Simulation summary

We ran PBEsol on HSE06 geometries on Mg on Ti's site next to a vacancy of O in rutile TiO2 (P42/mnm) (charge -1, spin 1/2, about C1 symmetry, nucleus: Ti with 6 O at 1.91 to 2.03 Å, 3.53 Å from the atom with the most spin, mean of 2 alike) (remark: not checked against measurements) and found that its CQ(⁴⁷Ti) is -11.9 MHz.
When a Si–Ti defect pair (Si_Hf–Ti_Hf) in o-HfO₂ (No. 29) (charge +1, spin 1/2, about C1 symmetry, nucleus: Ti with 6 O at 1.84 to 2.24 Å, part of the defect, 5.13 Å from the atom with the most spin) is calculated with HSE06 hybrid DFT (remark: not checked against measurements; a lower, rearranged state exists; the electron may be partly the host's own), the CQ(⁴⁷Ti) is 24.5 MHz and the quadrupolar asymmetry parameter ηQ is 0.74.
We ran r2SCAN on HSE06 geometries on an O–Ti defect pair (O_N–Ti_Al) in wurtzite AlN (charge -1, spin 3/2, about C1 symmetry, nucleus: Ti with 3 N at 2.06 to 2.21 Å and 1 O at 2.16 Å, part of the defect and with the most spin) (remark: not checked against measurements) and found that its CQ(⁴⁷Ti) is -26.3 MHz.